Simulation summary

| formula | method | remark | result |
|---|---|---|---|
| the reaction CH2CHCC* → CHCHCC* + H* on Mo(321) | harmonic transition-state theory on r²SCAN+rVV10//rev-vdW-DF2 | the same calculation in rev-vdW-DF2 missed its lab check on barriers | log10(k_f/s⁻¹) at 200 °C 8.1; log10(k_f/s⁻¹) at 300 °C 9.0; log10(k_f/s⁻¹) at 400 °C 9.7; log10 of the reverse rate coefficient in s⁻¹ per surface site at 300 °C, for unit coverages of the reacting species 3.7 |
| surface reaction CH3CH* + O* ⟶ CH2CH* + OH* on the Ru(10-11) slab | harmonic transition-state theory on rev-vdW-DF2 | this method missed its lab check on barriers | log₁₀(k_1/s⁻¹), forward step, per site with θ = 1 for each adsorbed reactant, T = 200 °C 0.4; log₁₀(k_1/s⁻¹), forward step, per site with θ = 1 for each adsorbed reactant, T = 300 °C 2.5; log₁₀(k_1/s⁻¹), forward step, per site with θ = 1 for each adsorbed reactant, T = 400 °C 4.0; log10 of the reverse rate coefficient in s⁻¹ per surface site at 300 °C, for unit coverages of the reacting species 5.6 |